Crystal; Symmetry; Case; Functional; Remark; Result
O vacancy near the nitrided SiO2/4H-SiC interface (polar faces); -; 5.4 Å inside amorphous SiO2 from interface 2 between nitrided SiO2 and the (000-1) C face of 4H-SiC, 2-fold Si-coordinated site; DFT (r2SCAN); "one site in one model; a metastable level in HSE06; a lower state of another sort isn't counted; not converged with the cell's size; the same calculation in HSE06 missed its lab check"; +2/+1 CTL referenced to the 4H-SiC VBM 0.52 eV
the reaction CH3CH2OH* → CH3CH2O* + H* on Ru(0001) precovered with 1.9 (Cp) per nm²; -; 1.59 nm² cell; optB88-vdW//rev-vdW-DF2; the same calculation in rev-vdW-DF2 missed its lab check on clean surfaces' barriers; "barrier height from the adsorbed reactant to the transition state 0.57 eV; reverse activation barrier from the separately adsorbed products 1.22 eV"
bare Si(100) in the p(2×2) buckled-dimer reconstruction; -; "C atom (bonded to H, C and S, and to Si of the surface; one of 2 alike) of intact adsorbed thiophene, adsorbed at a surface density of 0.85 × 10¹⁴ per cm²"; PBEsol ΔSCF on r2SCAN+rVV10 geometries; its lab check passed, but had no case like this; binding energy E_b of the carbon 1s level with respect to the vacuum level of the surface without adsorbates (calibrated to one measured line) 289.72 eV
gaseous Ge(OH)3⁻; -; singlet, anion of: trihydroxogermanium; ωB97X-D3(BJ); -; "germanium–oxygen distance (centre to ligand) 1.888 Å; θ_O-Ge-O 94 degrees"
aqueous ligand substitution [CrCl3(H2O)3] + Cl⁻ → [CrCl4(H2O)2]⁻ + H2O; -; -; r2SCAN-D4/SMD//B3LYP-D4 with 12 explicit outer waters; "the same calculation in ωB97M-V/SMD missed its lab check; the method's mean absolute error on like measurements is 1.9 log units"; decadic logarithm of the complexation constant at 25 °C -3.6
MoCl2 adsorbate on Mo(111); -; -; rev-vdW-DF2; some starts fell apart, so it may be short-lived; "d_min(Mo_ads-Mo_surf) 2.50 Å; shortest Cl–Mo bond length between adsorbate and surface 2.44 Å; intramolecular Mo–Cl bond length of the adsorbed species 2.50 Å"
cleavage by aqueous HF of the P–O bond in the PSG cluster model PO(OH)2-OSi(OH)3; -; 3 additional explicit H₂O, etchant at 1 mol L⁻¹, associative reaction path; ωB97M-V/C-PCM//B3LYP-D4; this method missed its lab check; "ΔG of the reactant complex vs. separated reactants (25 °C) 10.2 kJ mol⁻¹; free energy of TS1 (P–F formation with H transfer) relative to the isolated reactants at 25 °C 74.7 kJ mol⁻¹; free energy of the adduct intermediate relative to the isolated reactants at 25 °C 56.6 kJ mol⁻¹; ΔG‡ of TS2 (P–O scission with 2 H transfers, 25 °C) measured from the separated reactants 107.0 kJ mol⁻¹; Gibbs free energy change from the separated reactants to the product complex at 25 °C 16.7 kJ mol⁻¹"
dissociation of adsorbed cyclo[CH2CH2CHCHCH2CHCHCH] into cyclo[CH2CHCHCHCH2CHCHCH]* and H* on Rh(111); -; -; rev-vdW-DF2; -; "r(C···H) of the scissile bond in the transition structure 1.48 Å; TS imaginary mode frequency with a frozen slab (absolute value) 878 cm⁻¹; transition-state net Bader charge of the adsorbate -0.15 e; ZPE correction to the forward barrier -0.14 eV"
gas-phase fragmentation [Nb(SH)2]⁺ → [Nb(SH)]⁺ + SH; -; -; ωB97M-V//ωB97X-D3(BJ); not checked against measurements; 0 K dissociation energy 3.25 eV
reaction CO* → C* + O* on Si-terminated hexagonal MoSi2(10-11); -; -; harmonic transition-state theory on rev-vdW-DF2; this method missed its lab check on barriers; "log10 k_fwd (s⁻¹) at 200 °C 0.6; log10 k_fwd (s⁻¹) at 300 °C 2.5; log10 k_fwd (s⁻¹) at 400 °C 3.9; log10 of the site-normalized backward rate constant in s⁻¹ at unit coverages, 300 °C -3.5; common logarithm of the reaction probability per molecule striking the surface from the gas at 300 °C -1.7"
gas-phase dissociative ionization e⁻ + CF3OCF=CF2 → CF3O + C2F3⁺ + 2 e⁻; -; parent molecule: perfluoro(methyl vinyl ether); r2SCAN-D4//ωB97X-D3(BJ); a ground state's spin is unsure; E_th (thermochemical, 0 K) 14.18 eV
Si–Cl bond rupture by F⁻(aq) in the post-halogen-etch silicon model cluster Si(SiH3)3–Cl; -; no further explicit waters, etchant at 1 mol/L, direct path with no adduct; r2SCAN-D4/SMD//B3LYP-D4; "this method missed its lab check; with so few waters the separated reactants lie too high, so the etchant seems too reactive"; "ΔG of the reactant complex vs. separated reactants (25 °C) 15.0 kJ mol⁻¹; Gibbs free energy change from the separated reactants to the product complex at 25 °C -106.8 kJ mol⁻¹"
Zr_Nb defect at the (11-20) 180° domain wall in R3c LiNbO3; -; Y-wall, charge state -1, defect site (0, 0, 0) in rhombohedral coordinates of the non-polar reference structure, 82 Å² wall area per defect; r2SCAN on r2SCAN+rVV10 geometries; "not checked against measurements; uncorrected for its images' field, which can attract the wall"; "energy barrier for the DW to step through the point defect, easy direction of motion 0.114 eV; domain-wall step barrier through the defect, harder direction 0.114 eV; overall migration barrier of the domain wall past the defect in the easier direction 0.290 eV; ΔE_barrier for the DW to pass the defect, overall, harder direction 0.291 eV"
aqueous-phase HF attack cleaving the Si–O linkage of a SiF3-OB(OH)2 cluster representing borosilicate glass; -; 3 additional explicit H₂O, etchant at 1 mol L⁻¹, associative reaction path; ωB97M-V/C-PCM//B3LYP-D4; "this method missed its lab check; in ωB97M-V/SMD it lies below a neighboring minimum, so is no barrier from that side"; ΔG(TS3, H transfer) vs. separated reactants at 25 °C 11.0 kJ mol⁻¹
amorphous In-Ga-Zn-O (In:Ga:Zn = 1:3:6); -; "O atom (bonded to 2 Ga and 1 Zn; 2.92 Å from the defect) at interstitial H (charge +1; as a hydroxyl; nearest metals Ga at 2.4 Å, Zn at 2.4 Å, Ga at 2.6 Å, In at 2.9 Å and Ga at 3.1 Å)"; LAK on r2SCAN geometries; "such values missed their lab check; a learned potential made the glass"; ¹⁷O quadrupole coupling constant (C_Q) 4.34 MHz
copper dialuminide; I4/mcm; suspended 0.48 nm diameter [001]-oriented nanowire, 6 atoms per unit cell, composition Al4Cu2, T = 300 K, transport along the wire axis; DFT (r2SCAN); "not checked against measurements; gapped, so only thermal carriers conduct and the value is very unsure"; "Sharvin conductance 0.641 G₀; Sharvin conductance per unit area 0.276 ×10¹⁵ S/m²; ballistic conductance per unit area relative to bulk 0.248; ratio of electrical conductivity to that of the bulk for a common constant relaxation time 0.144"